wurtzite MgTe (space group P63mc), (10-10) surface, 16.0 Å film
functional: DFT-LDA
E_vac − E_CBM: 3.97 eV

CdZn4SSe4 (space group Imm2), (100) surface, 4.0 Å film
functional: GGA-PBEsol
E_vac − E_CBM: 3.48 eV

CdSnO3 (space group C2/m), (001) surface, 14.4 Å film
functional: GGA-PBEsol
E_vac − E_CBM: 6.47 eV

SC16 gallium monoarsenide, (110) facet, 12.2 Å thin film
functional: DFT-LDA
E_vac − E_CBM: 4.61 eV
experimental value: GaAs (F-43m): electron affinity 4.07 eV (single crystal, (110) face, photoelectric threshold minus gap)